crystal; symmetry; system; functional; remark; energy per atom referenced to the R3m-ordered phase with 57% unlike pairs [meV atom⁻¹]
TiAlCu3; R-3m; R-3m order with 57% unlike pairs; BEEF-vdW; doubtful: it includes the strain energy of another functional's geometry; -3.968